- CsSc₂F₇ (Cmmm): r2SCAN calculated bandgap 6.18 eV
- Zr₂Ga (I4/mcm): r2SCAN bulk modulus B0 112 GPa
- Ta₂AlC MAX phase: r2SCAN absolute value of eQV_zz/h at the aluminum nucleus 13.9 MHz, highest nuclear quadrupole resonance frequency of aluminum 4.16 MHz, principal component of the electric field gradient at the carbon site 0.20 ×10²¹ V/m², carbon electric field gradient (EFG) asymmetry parameter 0.00
- Ti₃Rh₂Cu (Cmmm): r2SCAN Drude plasma energy ħΩ_p 3.94 eV, Fermi velocity vF (rms) 3.51 ×10⁵ m/s, figure of merit ρ0λ 11.6 ×10⁻¹⁶ Ω m², minimum plasma energy ħω_p 3.27 eV, maximum plasma frequency 4.55 eV, ρλ product along the best axis 8.92 ×10⁻¹⁶ Ω m²
- Ag₂NiMn₂S₆ (C2/m): r2SCAN formation energy from the elements -0.53 eV per atom
- AuTi₂S₄ (Fd-3m): r2SCAN sulfur electric field gradient (EFG) asymmetry parameter 0.00, absolute value of eQV_zz/h at the sulfur nucleus 7.45 MHz, highest nuclear quadrupole resonance frequency of sulfur 3.73 MHz
- Sr₂CdBiSb (Cmc2₁): r²SCAN shifted to the HSE06 gap + SOC refractive index for 589 nm light polarised parallel to the a-axis 4.35, b-axis refractive index at 589 nm 4.21, refractive index nc at 589 nm 4.06
- La₂Fe (Pnma): r2SCAN N(EF) 0.83 per eV per atom